First-principles data

## Ti3W (space group Fm-3m, cubic)
r²SCAN results
avg. Bader vol. (Ti): 12.1 Å^3
avg. Bader vol. (W): 29.7 Å^3

## La5In2Ga (space group Pbam)
r²SCAN results
shortest La–Ga bond length: 3.11 Å
shortest La–In bond length: 3.32 Å

## AuBiSe2Y4 (space group P2/m, monoclinic)
r²SCAN+rVV10 results
L* value: 63
a*: 0.00
CIELAB b*: -2
C*: 2

## AcO5TaZn (space group C2/c, monoclinic)
r²SCAN shifted to the HSE06 gap results
index of refraction at 589 nm for light polarized 16° from the c-axis: 2.00
index of refraction for b-polarized light (589 nm): 2.05
index of refraction at 589 nm along a principal axis tilted 37° from a: 2.07

## Ba4Br2PbTe (space group P2/m, monoclinic)
r²SCAN+rVV10 results
spectral reflectance R(λ) at 450 nm: 19 %
spectral reflectance R(λ) at 550 nm: 21 %
spectral reflectance R(λ) at 633 nm: 23 %
spectral reflectance R(λ) at 650 nm: 23 %

## HoIrSi3 (space group I4mm, tetragonal)
r²SCAN results
shortest Ir–Si bond length: 2.32 Å
shortest Ho–Si bond length: 3.05 Å

## Bi2CrK3Se6 (space group C2/m, monoclinic)
r²SCAN+rVV10 results
Cr-site μ_spin magnitude (incl. SOC): 2.96 μB

## C7H10Cl2F6N3O4P3 (space group P21)
r²SCAN+rVV10 results
F 2p electron count per atom (filled states): 5.2
band center ε_2p − E_VBM of occupied F states: -5.16 eV